Computed values

crystal  case  method  remark  maximum zone-center phonon frequency (no LO-TO splitting) [cm^-1]
hafnium silicon telluride  nanosheet, both in-plane lattice constants changed by +0.5%  optB88-vdW  without LO-TO splitting  324